| compound | symmetry | case | theory | remark | result |
|---|---|---|---|---|---|
| cubic yttria | Ia-3, cubic | Mg at an interstitial site (Mg$_{\mathrm{i}}$), Δμ$_{i}$ = 0 for all elements, relative to the elemental phases | HSE06 hybrid DFT | a lower state may be missing; not checked against measurements | formation energy with Fermi level in mid gap -0.09 eV; most stable charge with Fermi level in mid gap 2 e; formation energy with Fermi level at valence band top (charge +2) -5.74 eV; formation energy with Fermi level at valence band top (charge +1) -1.00 eV; formation energy with Fermi level at valence band top (charge 0) 3.99 eV |
| c-boron phosphide | - | Co at an interstitial site (Co$_{\mathrm{i}}$), Δμ$_{i}$ = 0 for all elements, relative to the elemental phases | r²SCAN with HSE06 band edges | a lower state may be missing; not checked against measurements | formation energy with Fermi level in mid gap 3.29 eV; most stable charge with Fermi level in mid gap 0.00 e |